## NbW2CN2 in C2, +2.25% shear strain between [100] and [010]
GGA-PBEsol results
⟨dNN⟩: 2.167 Å
shortest C–neighbor distance in the first coordination shell: 2.162 Å
longest C–neighbour distance in the first coordination sphere: 2.210 Å

## Zr2CTl MAX phase, on the lattice of Zr2CSn
GGA-PBEsol results
⟨dNN⟩: 2.483 Å
mean Tl-site bond distance (CN = 12): 3.221 Å

## ordered Sn0.5Ge0.5 in I-4m2, +3.6% uniaxial strain along [110], other dimensions held
GGA-PBE results
⟨dNN⟩: 2.924 Å
shortest Sn–neighbor distance in the first coordination shell: 2.924 Å
longest Sn–neighbour distance in the first coordination sphere: 3.100 Å

## BiSb3Te6 in Cm, +2% biaxial strain in the (001) plane, other dimensions held
PBE+D3(BJ) results
⟨dNN⟩: 2.918 Å
shortest Sb–neighbor distance in the first coordination shell: 2.878 Å
longest Sb–neighbour distance in the first coordination sphere: 3.350 Å

## YReRu2Si2 in Cmmm, +2% uniaxial strain along [100], other dimensions held
GGA-PBE results
⟨dNN⟩: 2.573 Å
shortest Re–neighbor distance in the first coordination shell: 2.483 Å
longest Re–neighbour distance in the first coordination sphere: 2.732 Å

## ordered Cd0.5Zn0.5Se in P3m1, +1.5% shear strain between [1-100] and [0001]
GGA-PBEsol results
⟨dNN⟩: 2.493 Å
shortest Zn–neighbor distance in the first coordination shell: 2.440 Å
longest Zn–neighbour distance in the first coordination sphere: 2.496 Å

## Ba4SbNbS8 in C2/m
GGA-PBE results
remark: doubtful: the k-mesh, or the interpolation on it, may be too coarse
⟨dNN⟩: 2.678 Å
shortest Ba–neighbor distance in the first coordination shell: 3.011 Å
longest Ba–neighbour distance in the first coordination sphere: 3.656 Å

## Sr2InVO6 in Fm-3m, +2.25% shear strain between [110] and [001]
r²SCAN results
⟨dNN⟩: 2.077 Å
shortest V–neighbor distance in the first coordination shell: 1.870 Å
longest V–neighbour distance in the first coordination sphere: 1.870 Å

## Al2SbF in P-6m2, on the lattice of Ga2SbF
rev-vdW-DF2 results
⟨dNN⟩: 2.426 Å
mean first-shell distance ⟨R⟩ for the Al site: 2.484 Å

## Fe7Pt in Cmmm, on the lattice of Fe7Co
GGA-PBE results
⟨dNN⟩: 2.409 Å
mean Pt-site bond distance (CN = 8): 2.536 Å

## tetragonal bismuth oxychloride in P4/nmm, +4.5% uniaxial strain along [110], other dimensions held
PBE+D3(BJ) results
⟨dNN⟩: 2.591 Å
shortest O–neighbor distance in the first coordination shell: 2.354 Å
longest O–neighbour distance in the first coordination sphere: 2.354 Å

## Co3Sn2Se2 in R-3m, on the lattice of Co3Sn2S2
GGA-PBEsol results
⟨dNN⟩: 2.340 Å
mean Se-site bond distance (CN = 3): 2.218 Å

## PbZnSe2, two-dimensional crystal, +4.5% biaxial strain in its plane
GGA-PBE results
⟨dNN⟩: 2.673 Å
z_max − z_min of the atomic positions: 4.828 Å
shortest Se–neighbor distance in the first coordination shell: 2.491 Å
longest Se–neighbour distance in the first coordination sphere: 2.855 Å

## molybdenum antimonide in Im-3m, +1.5% uniaxial strain along [111], other dimensions held
r²SCAN results
⟨dNN⟩: 2.817 Å
shortest Sb–neighbor distance in the first coordination shell: 2.802 Å
longest Sb–neighbour distance in the first coordination sphere: 3.116 Å

## Th3Si2 in P4/mbm, on the lattice of Th3Ge2
r²SCAN results
⟨dNN⟩: 2.921 Å
mean first-shell distance ⟨R⟩ for the Si site: 2.555 Å

## rutile SnO2 in P42/mnm, +2% biaxial strain in the (001) plane, other dimensions held
GGA-PBEsol results
⟨dNN⟩: 2.086 Å
shortest O–neighbor distance in the first coordination shell: 2.086 Å
longest O–neighbour distance in the first coordination sphere: 2.114 Å